When PdCdCu3 (C2/c) is calculated with DFT-HSE06, the DOS near E_F (about ±0.2 eV) is 0.231 states/eV per atom. When Zn2In2As2SeS (Pm) is calculated with DFT-PBEsol, the V/N is 24.7 A^3/atom. When Mg4Ta2Ni3Pd3 (P4/mmm) (using the Mg4Ta2Pd3Pt3 cell parameters) is calculated with PBEsol+DMFT, the largest lasting magnetic moment of any d shell in the paramagnetic regime is 0.080 μ_B, the largest instantaneous d-shell moment m_inst is 1.004 μ_B and the quasiparticle mass enhancement factor m*/m_b is 1.127. We ran PET-OMat-S (machine-learned potential) on Zn6SSe2Te3 (Pm) and found that its bulk modulus K is 49 GPa. We ran DFT-HSE06 on YAg (Cmcm) and found that its transverse wave speed c_T in a polycrystalline solid is 1.514 km/s and its Debye temperature from elastic constants is 174.3 K. We ran revTPSS on CsRbPb2Br6 (P4/mmm) and found that its conduction-band effective mass is 0.22 mₑ. We ran MACE-MPA-0 (machine-learned potential) on VPd3 (Pm-3m) and found that its ΔH_f is -0.23 eV/atom. We ran PET-OMat-S (machine-learned potential) on MnCo (Cmmm) (remark: not the ground state) and found that its V/N is 10.8 A^3/atom. When IrRu4Ag (P3m1) is calculated with DFT-HSE06, the ΔH_f is 0.15 eV/atom. When Mg3NbN3 (Cmcm) is calculated with PET-OMat-S (machine-learned potential) (remark: without LO-TO splitting), the highest-frequency Γ mode without LO–TO splitting is 802 1/cm. When W4MoN5 (P-6m2) (-0.5% (11-20) biaxial strain) is calculated with DFT-PBEsol, the V/N is 10.0 A^3/atom. When Zr2CoPtCu2Sn2 (P-4m2) is calculated with DFT-PBEsol (remark: without LO-TO splitting), the highest-frequency Γ mode without LO–TO splitting is 224 1/cm. We ran DFT-PBEsol on Zr4Ag3Pd5Sn4 (P-43m) and found that its V/N is 18.1 A^3/atom. When Au4CuBi4 (I-42m) (at 6 GPa) is calculated with rev-vdW-DF2, the calculated band gap is 0.00 eV. When Co4Pd3Ru (Immm) is calculated with MACE-MPA-0 (machine-learned potential), the ΔH_f is 0.16 eV/atom. We ran DFT-r2SCAN on B19 MoPt (-1.5% (001) biaxial strain) and found that its V/N is 14.8 A^3/atom.